Simulation summary

1. PtAg3 (R-3m): PBEsol compression modulus 156 GPa
2. Hf3N8V3Zr2 (#160): PET-OMat-S (machine-learned potential) compression modulus 230 GPa
3. FI2La (#194): BLYP+D3(BJ) compression modulus 36 GPa
4. Y2NiZn (Fm-3m): HSE06 compression modulus 73 GPa
5. La2Lu2SSeTe2 (#10): HSE06 compression modulus 70 GPa
6. TaNb2Mo9 (Immm): PBEsol compression modulus 260 GPa
7. Ag2MgSSiTe3 (#8): PET-MAD-S 1.6+D3(BJ) (machine-learned potential) compression modulus 48 GPa
8. Ga3InP3Sb (#6): GAM compression modulus 57 GPa
9. ZnHg3S4 (P63mc): MACE-MPA-0 (machine-learned potential) compression modulus 52 GPa
10. GaIrZr4 (#97): PET-OMAD-S (machine-learned potential) compression modulus 117 GPa
11. CsI6NbRb (#216): PET-OMAD-S (machine-learned potential) compression modulus 13 GPa
12. Bi2Cs2O5 (#1): PBEsol (remark: doubtful: a reported test of magnetic order or of stability may not show what is said of it) compression modulus 25 GPa
13. PbGeSi14C4 (P1): PET-MAD-S 1.6 (machine-learned potential) compression modulus 108 GPa
14. B4Mo3V (#6): r2SCAN compression modulus 314 GPa
15. BeZn3Se4 (P-43m): HSE06 compression modulus 66 GPa
16. CrGaV6 (#200): MACE-MPA-0 (machine-learned potential) compression modulus 119 GPa